Na₂ThN₂ in No. 147 (at 6 GPa) was studied in GGA-PBEsol, where its directional harmonic mean hole mass ⟨1/mh*⟩⁻¹ equals 1.031 m_0.
HfSn3O8 in C2/m (+2.4% biaxial strain in the (001) plane, other dimensions held) was studied in GGA-PBE, where its directional harmonic mean hole mass ⟨1/mh*⟩⁻¹ equals 1.730 m_0.
Within GGA-PBEsol, a sheet of MoS2 (-1.2% biaxial strain in its plane) is found to have a directional harmonic mean hole mass ⟨1/mh*⟩⁻¹ of 0.600 m_0, a strain energy per atom of 4.941 meV/atom and an avg. in-plane σ2D (tension > 0) of -2.183 N/m.
Within GGA-PBE, In₂ScAlN₄ in No. 8 is found to have a directional harmonic mean hole mass ⟨1/mh*⟩⁻¹ of 1.395 m_0.
Within GLLB-SC, TaSbO₅ in No. 6 is found to have a directional harmonic mean hole mass ⟨1/mh*⟩⁻¹ of 2.328 m_0.
Within GGA-PBEsol, PbGeSiN₄ in No. 24 (remark: doubtful) is found to have a directional harmonic mean hole mass ⟨1/mh*⟩⁻¹ of 2.321 m_0.
Within AM05, Cd3ZnSeTe3 in R3m is found to have a directional harmonic mean hole mass ⟨1/mh*⟩⁻¹ of 0.177 m_0.
Within LDA, Ca2SnGeF8 in P4mm (remark: doubtful) is found to have a directional harmonic mean hole mass ⟨1/mh*⟩⁻¹ of 2.610 m_0.
Within GGA-PBE, Li₈PbO₆ in No. 148 (remark: doubtful) is found to have a directional harmonic mean hole mass ⟨1/mh*⟩⁻¹ of 1.598 m_0.
Within GGA-PBEsol, Ga4P3As in Cm (+3% uniaxial strain along [010]) is found to have a directional harmonic mean hole mass ⟨1/mh*⟩⁻¹ of 0.157 m_0.
Within GLLB-SC, Cd₃Hg₃Be₅ZnS₁₂ in No. 157 (-3% biaxial strain in the (0001) plane) is found to have a directional harmonic mean hole mass ⟨1/mh*⟩⁻¹ of 0.512 m_0.
Within vdW-DF2, Hg2SO4 in P2/c (-1% biaxial strain in the (001) plane) is found to have a directional harmonic mean hole mass ⟨1/mh*⟩⁻¹ of 0.467 m_0, a strain energy per atom of 0.696 meV/atom and an avg. in-plane stress (+ = tension) of -0.544 GPa.